DFT results

methylated a-SiO$_{2}$ (SiOCH model) with 2.8 Si-CH$_{3}$ and 1.4 OH per nm², reaction [C7H5O2]* + Ru(EtCp)2 → EtCp* + [C7H5O2]Ru(EtCp) (Ru(EtCp)2 = bis(ethylcyclopentadienyl)ruthenium) at a full inhibitor layer of benzoic acid (bound by PhCOOH + OH* → C7H5O2* + H2O; 0.7 per nm²), slab cell with a surface area of 1.45 nm² by optB88-vdW//r2SCAN+rVV10 (remark: not checked against measurements; one patch of a glass that a learned potential made; the slab may have a lower form) -> ΔE$_{rxn}$ (separated reactants → separated products) 2.59 eV
Ga–Sb hydrolysis (cluster: Ga(OH)$_{2}$(H$_{2}$O)-SbH$_{2}$, model for: GaSb, reagent and solvent: water), extra explicit H2O: 3, medium: pure water, reaction: hydrolysis by PBE0-D3(BJ)/SMD//B3LYP-D4 (remark: this method missed its lab check; the metal has fewer neighbors than in many solids, so may react far more easily than its film; the metal may hold too few waters; ωB97M-V's barriers on metals are below measured ones) -> Gibbs energy of activation at 25 °C taken as the largest increase from the reactants or any preceding minimum 95.0 kJ mol⁻¹, log10 of the pseudo-first-order Eyring rate constant per bond in s⁻¹ at 25 °C in pure water -3.8
amorphous InGaZnO4, O atom (neighbours Ga at 1.81 Å (which has 4 O), Ga at 1.86 Å (4 O), In at 2.23 Å (6 O); 2.62 Å from the defect) at an O vacancy (charge +2; the missing O was bonded to 1 In, 1 Ga and 2 Zn; nearest metals Zn at 1.9 Å, Ga at 2.1 Å, Zn at 2.5 Å, In at 3.0 Å and Ga at 3.1 Å), 1 eV broadening, energy scale calibrated to ZnO's measured peak by LAK with a full core hole on r2SCAN geometries (remark: not checked against measurements; a learned potential made the glass) -> maximum cross-section σ$_{max}$ of the 1st of 2 O K-edge absorption peaks 1.10 Mb, cross section at the 2nd of 2 maxima in the O K-edge NEXAFS 0.51 Mb
diamond-cubic Ge in Fd-3m, Si on Ge's site next to interstitial F, at the measured lattice, charge +1, atom: Si with 1 F at 1.69 Å and 3 Ge at 2.38 Å, part of the defect by r²SCAN -> ground-state q$_{Bader}$(Si) 0.87 e
diamond cubic Si, substitutional Au impurity complexed with interstitial H, charge +1, spin 1/2, about C1 symmetry, nucleus: Si with 3 Si at 2.33 to 2.36 Å and 1 Au at 2.49 Å, with the most spin by r2SCAN on HSE06 geometries (remark: the isotropic part lacks core polarization) -> isotropic part of the ²⁹Si hyperfine tensor -105 MHz, b(²⁹Si) (A∥ = a + 2b) -30.2 MHz
amorphous HfO2 between TiN(001) electrodes with 5.2 more O per nm², O atom (bonded to 1 Ti at 1.87 Å and 2 Hf at 2.18 to 2.20 Å; 2.8 Å from the defect's centre; 2.1 Å into the amorphous HfO2 from the electrode's outer plane) at Cl on N's site (in the electrode's outer plane) in a stack by PBEsol ΔSCF on r2SCAN geometries (remark: atoms' shifts narrowly missed their lab check; one small model of the interface; the stack has a lower, rebuilt form; includes a wider rearrangement of the stack; atoms move off their sites) -> O 1s chemical shift relative to the same atom in the absence of the defect 0.47 eV, O 1s core-level shift in the initial-state approximation, with respect to the same atom in the absence of the defect 0.29 eV, final-state (screening) contribution to the O 1s binding energy shift relative to the same atom in the defect-free structure 0.18 eV
m-HfO$_{2}$, C at the O position, O site (4 × Hf, 2.14–2.25 Å), q = -2 by r²SCAN -> Hf Bader charge averaged over 3 atoms located 2.1 Å from the center of the defect 2.50 e, Bader effective charge of an individual Hf atom at a distance of 2.2 Å from the defect center 2.51 e, Bader effective charge of an individual O atom at a distance of 2.6 Å from the defect center -1.29 e, O Bader charge averaged over 2 atoms located 2.7 Å from the center of the defect -1.35 e, O Bader charge averaged over 2 atoms located 2.8 Å from the center of the defect -1.35 e, O Bader charge averaged over 3 atoms located 3.0 Å from the center of the defect -1.29 e
loss of H⁺ from the neutral complex [Ru(C$_{6}$H$_{5}$O$_{7}$)(H$_{2}$O)$_{3}$] to give [Ru(C$_{6}$H$_{5}$O$_{7}$)(OH)(H$_{2}$O)$_{2}$]⁻ in water, ligand, in any protonation state: citrate by r2SCAN-D4/SMD//B3LYP-D4 with no outer waters and a literature proton hydration energy (remark: the same calculation in ωB97M-V/SMD missed its lab check; the method's mean absolute error on like measurements is 4.0 log units) -> dissociation constant (pKa, 25 °C) 4.4
Ge in place of one Cu atom 3.6 Å below the Cu(100) surface by r2SCAN+rVV10 on rescaled rev-vdW-DF2 geometries (remark: the same calculation in rev-vdW-DF2 missed its lab check on pure metals) -> ΔE$_{sub}$ (Ge from Ge(s), Cu to Cu(s)) 0.00 eV, energy of the impurity at this site relative to the same kind of site 5.4 Å deep (negative means more stable here) 0.03 eV
Ag ad-cluster of 6 atoms on Ru(0001), most stable configuration found, no reaction with the surface by GGA-PBEsol (remark: the same calculation in r2SCAN+rVV10 missed its lab check) -> energy gain per atom on clustering of isolated adatoms (positive if clustering is favourable) 0.19 eV, dissociation energy for loss of one atom as an isolated adatom 0.30 eV, energy per atom relative to the bulk metal -0.06 eV, average binding energy per atom of the supported cluster, free-atom reference (positive = bound) 3.15 eV, energy to split into supported clusters of 4 and 2 atoms 0.46 eV, energy to split into supported clusters of 3 and 3 atoms 0.44 eV
O-precovered Mo(110) (θ = 0.5 ML, threefold hollows, 2×1 structure), (dimethylamino)trimethylsilane adsorbed, at a gas pressure of 10 Pa, in a 1.12 nm² simulation cell by transition-state theory on optB88-vdW//r2SCAN+rVV10 (remark: not checked against measurements) -> base-10 logarithm of the equilibrium fractional coverage of the intact adsorbate at 250 °C, without reactions -7.2
reaction AlH(CH3)2* → Al(CH3)2* + H* on Al-terminated θ-CuAl2(001) precovered with 6.8 CH3 per nm², lateral cell area: 1.46 nm² by RPBE//rev-vdW-DF2 (remark: the surface itself rearranges; the layer rearranges into a higher form than its reference, and a lower one may exist; the barrier may be too high, as the path starts above the reactants' lowest state; the reactant is unbound in this method, so this means little) -> intrinsic activation energy of the surface step, from the adsorbed reactant 0.70 eV